DFT results

When anatase-type TiO2 containing 1 interstitial H and 1 Ti-site Al for every 8 formula units (relaxed to zero stress, lowest-energy configuration sampled) is calculated with HSE06 on r2SCAN+rVV10 geometries (remark: the same calculation in r2SCAN+rVV10 missed its lab check; these methods wrongly put other TiO2 phases below rutile), the ΔE vs. rutile is -58.6 meV per formula unit.
When the gas-phase dissociative electron attachment e⁻ + SiF(NCO) → SiF + NCO⁻ is calculated with PBE0-D3(BJ)//ωB97X-D3(BJ) (remark: not checked against measurements), the 0 K thermochemical threshold energy is 1.45 eV.
When an O atom (of a hydroxyl; neighbours Zn at 1.99 Å (which has 4 O), Zn at 2.04 Å (3 O), In at 2.40 Å (6 O); H at 0.995 Å; 1.0 Å from the defect) at interstitial H (charge -1; as a hydroxyl; nearest metals Zn at 2.4 Å, Zn at 2.4 Å, Zn at 2.5 Å, In at 2.8 Å and In at 2.9 Å) in amorphous In-Ga-Zn oxide (In:Ga:Zn = 3:1:2) is calculated with LAK ΔSCF on r2SCAN geometries (remark: a learned potential made the glass; metals trap two of the electrons, and in HSE06 such forms are almost never as stable as charge +1; without the cell's charged background, about 0.2 eV higher per unit of positive charge), the O 1s chemical shift in binding energy, referenced to the average of all O sites in the defect-free film is 0.93 eV.
When a Cl substitutional in C in Fd-3m, #227 (charge state -1, 2 unpaired electrons) is calculated with HSE06 (remark: from a small supercell, whose images affect the defect strongly), the on-site IFC of Cl (softest axis) is 21.2 eV/Å², the on-site force constant of Cl along the intermediate principal axis is 27.4 eV/Å² and the largest eigenvalue of the on-site force-constant matrix of Cl is 28.9 eV/Å².
When the reaction Ru(PhEt)(chd)* → Ru(PhEt)* + chd* on Ru(0001) precovered with 5.0 H per nm² (1.59 nm² cell, PhEt: ethylbenzene, chd: 1,3-cyclohexadiene) is calculated with harmonic transition-state theory on RPBE//rev-vdW-DF2 (remark: the search may have missed a lower arrangement of the layer; no saddle, and the path may rise further; may be too fast, as any rise to the separated fragments isn't counted; the reactant is unbound in this method, so this means little), the log10 of the forward rate constant in s⁻¹ at 200 °C is -25.1, the log10 of the forward rate constant in s⁻¹ at 300 °C is -18.6 and the log10 of the forward rate constant in s⁻¹ at 400 °C is -14.0.
We ran HSE06 ΔSCF on r2SCAN+rVV10 geometries on an Al atom (bonded to O and 2 C, and to O of the surface) of intact adsorbed AlMe2(OiPr) on OH-terminated amorphous HfO2 (6.7 OH nm⁻²) (surface concentration Γ = 0.84 nm⁻²) (remark: not checked against measurements; one small patch, and a learned potential made the glass) and found that its Al 2p3/2 XPS chemical shift with respect to Al bound to O and 2 C in gas-phase dimethylaluminium isopropoxide is -2.05 eV.
When Ga on Zr's site in ZrO2 in P42/nmc is calculated with r2SCAN, the net atomic charge of Ga from Bader analysis, defect charge state +1 is 2.02 e, the net atomic charge of Ga from Bader analysis, defect charge state -1 is 1.98 e and the net atomic charge of Ga from Bader analysis, defect charge state -3 is 0.94 e.
We ran r2SCAN on an O atom (of a hydroxyl; neighbours Ga at 1.85 Å (which has 4 O), In at 2.11 Å (6 O); H at 1.003 Å; 1.0 Å from the defect) at interstitial H (charge +1; as a hydroxyl; nearest metals Ga at 2.5 Å, Ga at 2.5 Å, In at 2.6 Å, Ga at 2.9 Å and Ga at 3.3 Å) in amorphous InGaZnO_x (In/Ga/Zn molar ratio 1/2/1) (remark: such values missed their lab check; a learned potential made the glass) and found that its ¹⁷O quadrupolar coupling constant C_Q is 5.47 MHz and its EFG asymmetry parameter η is 0.70.